Simulation summary

Task: estimate the hybrid DFT (HSE06) result for a Ge dangling bond (backed by three Ge) with added OH near the interface of GeO2 on Ge(001) (1.5 Å into the Ge from interface 2) (remark: one site in one model; shallow levels aren't counted; a lower structure may be missing).
Answer: most stable charge state over the full Ge bandgap 0.00 e